DFT results

- tetragonal ZrO₂, vanadium replacing zirconium: DD-RSH-CAM (remark: a charge may not be stable; this method missed its lab check on levels) emission width at 300 K (electron capture at charge 0) 0.88 eV
- ZrSiO₄ (I4₁/amd, tetragonal), Al_{Si}: HSE06 (remark: not checked against measurements) emission width at 300 K (electron capture at charge 0) 0.76 eV
- monoclinic HfO₂, Wᵢ: HSE06 (remark: a lower state may be missing; this method missed its lab check on levels) emission width at 300 K (hole capture at charge +2) 0.60 eV
- cubic CaF₂, B_{Ca}: DD-RSH-CAM (remark: this method missed its lab check on levels) emission width at 300 K (hole capture at charge -2) 1.01 eV
- rutile TiO₂ (P4₂/mnm, tetragonal), B_{O}: DD-RSH-CAM (remark: an unsure finite-size correction) emission width at 300 K (hole capture at charge +4) 0.77 eV
- 2H-WS₂ (P6₃/mmc, hexagonal), Ir_{W}: DD-RSH-CAM emission width at 300 K (electron capture at charge 0) 0.21 eV
- B-Ta2O5 (C2/c), Cd on Ta's site: DD-RSH-CAM emission width at 300 K (electron capture at charge -2) 0.86 eV
- B4C (Cm), interstitial Co: HSE06 (remark: a lower state may be missing; this method missed its lab check on levels) emission width at 300 K (electron capture at charge +1) 0.42 eV
- tetragonal rutile SnO₂, Sc_{Sn}: HSE06 (remark: a lower state may be missing; a charge may not be stable; not checked against measurements) emission width at 300 K (electron capture at charge 0) 0.68 eV
- w-AlN, Taᵢ: HSE06 (remark: a lower state may be missing; this method missed its lab check on levels) emission width at 300 K (hole capture at charge +2) 0.57 eV
- cubic BAs (F4̄3m, cubic), Cᵢ: DD-RSH-CAM (remark: a lower state may be missing; a charge may not be stable; this method missed its lab check on levels) emission width at 300 K (hole capture at charge -1) 0.29 eV
- 2H-WSe₂, Si_{Se}: HSE06 emission width at 300 K (electron capture at charge 0) 0.30 eV
- zircon-type HfSiO₄, La_{Hf}: DD-RSH-CAM (remark: may be too shallow; a charge may not be stable; this method missed its lab check on levels) emission width at 300 K (electron capture at charge 0) 0.84 eV
- cubic SrTiO3 (Pm-3m), Mo on Sr's site: HSE06 (remark: a charge may not be stable) emission width at 300 K (hole capture at charge +3) 0.66 eV
- wurtzite CdS (P6₃mc, hexagonal), Ta_{Cd}: HSE06 emission width at 300 K (electron capture at charge +3) 0.36 eV
- 4H-SiC, Na_{Si}, 2a site, CN = 4 (C), d_avg = 1.88 Å: DD-RSH-CAM emission width at 300 K (electron capture at charge 0) 0.40 eV
- alpha-AlF₃, Sn_{Al}: DD-RSH-CAM (remark: a charge may not be stable; this method missed its lab check on levels) emission width at 300 K (hole capture at charge 0) 1.10 eV
- macedonite (PbTiO₃), Ruᵢ: HSE06 (remark: a lower state may be missing; this method missed its lab check on levels) emission width at 300 K (hole capture at charge 0) 0.41 eV
- zincblende GaP (F4̄3m, cubic), Taᵢ: HSE06 (remark: a lower state may be missing; this method missed its lab check on levels) emission width at 300 K (electron capture at charge +2) 0.24 eV
- GaAl₇N₈ (Cm, monoclinic), Ta_{Ga}, chemically ordered alloy: DD-RSH-CAM emission width at 300 K (hole capture at charge +1) 0.65 eV
- B-Nb₂O₅, Naᵢ: DD-RSH-CAM (remark: a lower state may be missing; this method missed its lab check on levels) emission width at 300 K (hole capture at charge 0) 0.67 eV
- HfZrO₄ (Cmmm, orthorhombic), Er_{Hf}: HSE06 (remark: a lower state may be missing; a charge may not be stable; not checked against measurements) emission width at 300 K (electron capture at charge 0) 0.73 eV
- α-GeTe (R3m), interstitial Co: DD-RSH-CAM (remark: a lower state may be missing; this method missed its lab check on levels) emission width at 300 K (hole capture at charge +1) 0.19 eV
- ScAl₇N₈ (Cm, monoclinic), O_{N}, ordered alloy, 2a site coordinated by 3 Al and 1 Sc at an average distance of 1.92 Å: DD-RSH-CAM (remark: a lower state may be missing; a charge may not be stable; this method missed its lab check on levels) emission width at 300 K (hole capture at charge 0) 0.75 eV
- zinc-blende GaAs (F-43m), interstitial Ru: HSE06 (remark: a lower state may be missing; this method missed its lab check on levels) emission width at 300 K (electron capture at charge +1) 0.25 eV
- CuAu-ordered GaAlAs2 (P-4m2), C on Ga's site, an ordered alloy: HSE06 (remark: this method missed its lab check on levels) emission width at 300 K (hole capture at charge 0) 0.24 eV
- zincblende InAs, Cr_{In}: DD-RSH-CAM (remark: this method missed its lab check on levels) emission width at 300 K (hole capture at charge -1) 0.19 eV
- diamond (C), Cl_{C}: DD-RSH-CAM emission width at 300 K (electron capture at charge +1) 0.56 eV
- MgAl₂O₄ spinel (Fd3̄m, cubic), Hf_{Mg}: DD-RSH-CAM emission width at 300 K (hole capture at charge +1) 0.86 eV
- zincblende BN, Alᵢ: HSE06 (remark: a lower state may be missing; the guest may have taken a host atom's site; this method missed its lab check on levels) emission width at 300 K (hole capture at charge 0) 0.84 eV
- monoclinic Ga₂O₃, Zn_{Ga}, Wyckoff letter i, multiplicity 4, bonded to 4 O, mean bond length 1.85 Å: DD-RSH-CAM (remark: a lower state may be missing; this method missed its lab check on levels) emission width at 300 K (electron capture at charge 0) 0.75 eV
- Si2ON2 (Cmc21), Cu on Si's site: HSE06 (remark: this method missed its lab check on levels) emission width at 300 K (electron capture at charge -1) 0.66 eV